DFT results

compound, theory, remark, thermochemical threshold at 0 K [eV]
electron-impact cracking of AlF2(NH2) gas to AlF(NH2)⁺ + F + 2e⁻, PBE0-D3(BJ)//ωB97X-D3(BJ), not checked against measurements, 14.20